At the DD-PBE0 on HSE06 geometries level, the Sc–N complex (Sc_Al–N_i) in aluminum nitride (AlN) (charge +1, spin 1, about Cs symmetry, nucleus: Al with 4 N at 1.84 to 1.91 Å, 2.6 Å from the atom with the most spin, mean of 2 alike) (remark: the isotropic part lacks core polarization) shows an isotropic ²⁷Al hyperfine coupling a of 27.2 MHz and an axial ²⁷Al hyperfine coupling b (A∥ = a + 2b) of 4.59 MHz.